Calculations on aluminum as a solute on the (111) face of cubic Co (Fm-3m) (Al substituting for a mid-terrace surface Co atom on unreconstructed vicinal (332), close-packed B-type steps (triangular microfacet), terrace width 11.3 Å, one Al per 7.3 Å of step) with DFT (PBEsol) yield a height above the unrelaxed terrace of 0.23 Å and a shortest Al-Co distance of 2.48 Å.

With DFT (PBEsol), we obtain for an atomic Cl adsorbate on the (110)-oriented surface of cubic NiAl (Pm-3m) ((5 4 -1) vicinal slab (unreconstructed, steps ∥ [1-11], terrace width 10.5 Å), mid-terrace Cl, one Cl per 9.9 Å step length, bonds: 1×Al (terrace), 2×Ni (terrace)) a height above the unrelaxed terrace of 1.78 Å, a shortest Cl-Al distance (the lower of its 2 distinct values) of 2.32 Å and a shortest Cl-Al distance (the higher of its 2 distinct values) of 2.34 Å.

With DFT (PBEsol), we obtain for manganese as a solute on the (111) face of cubic Ir (Fm-3m) (Mn substituting for a mid-terrace surface Ir atom on unreconstructed vicinal (332), close-packed B-type steps (triangular microfacet), terrace width 12.5 Å, one Mn per 8.1 Å of step) a height above the unrelaxed terrace of -0.01 Å and a shortest Mn-Ir distance of 2.68 Å.

Calculations on an atomic Si adsorbate on the (0001)-oriented surface of hexagonal Ru (P63/mmc) (Si at a mid-terrace fcc site, coordinated to 3 terrace Ru atoms, one Si every 8.1 Å along the step direction, B-type step (close-packed, triangular microfacet), unreconstructed stepped (01-19) surface with alternating A/B steps and terraces averaging 10.5 Å wide) with DFT (PBEsol) yield a height above the unrelaxed terrace of 1.76 Å and a shortest Si-Ru distance of 2.37 Å.